Simulation summary

When the reaction Zr-O + H2O → Zr-OH + H-O of one molecule with one Zr-O bond in amorphous ZrO2 (at one 2.01 Å bond picked for a low transition state, with the attacked Zr bonded to 7 O, and the leaving O to 2 Zr at an angle of 150° to the bond, with the molecule beside it, before it reacts) is calculated with r2SCAN+rVV10 (remark: a learned potential made the glass; other bonds change too), the interatomic distance from the attacked Zr center to the leaving-group O is 2.13 angstrom, the separation between the Zr under attack and the incoming molecule's O is 2.55 angstrom, the O(molecule)–H(transferred) distance is 1.05 angstrom and the leaving O–transferred H separation is 1.38 angstrom.
When the reaction Zr-O + HF → Zr-F + H-O of one molecule with one Zr-O bond in Zr₂Al₂O₇ with an amorphous structure (at one 2.28 Å bond picked as typical, with the attacked Zr bonded to 8 O, and the leaving O to 2 Al and 2 Zr at angles of 99°, 102° and 135° to the bond, in the product) is calculated with r2SCAN+rVV10 (remark: a learned potential made the glass; other bonds change too; the molecule falls apart with no barrier; the attacked bond doesn't fully break), the interatomic distance from the attacked Zr center to the leaving-group O is 2.61 angstrom, the separation between the Zr under attack and the incoming molecule's F is 2.04 angstrom, the F(molecule)–H(transferred) distance is 3.11 angstrom and the leaving O–transferred H separation is 1.01 angstrom.